DFT (r2SCAN) predicts that F2Hf5O9 [P21] has an average volume per atom of 11.7 Å^3/atom.
LAK gives SrCa2P2 [P-3m1] an average volume per atom of 28.9 Å^3/atom.
r2SCAN+rVV10 gives Cs2Ru8Ir4Al7Ge3Si2 [I4/mmm] an average volume per atom of 16.2 Å^3/atom.
DFT (r2SCAN) gives CMo [I4/m] (treated as non-magnetic) an average volume per atom of 12.9 Å^3/atom.
DFT (r2SCAN) gives B9Mo2P13 [R3m] an average volume per atom of 12.8 Å^3/atom.
DFT (r2SCAN) gives C9Ca2Ta8 [R-3m] an average volume per atom of 12.6 Å^3/atom.
DFT (r2SCAN) predicts that K6Hf12N17 [P2/m] has an average volume per atom of 14.3 Å^3/atom.
r2SCAN+rVV10 predicts that NaSbTe2 [R-3m] has an average volume per atom of 31.0 Å^3/atom.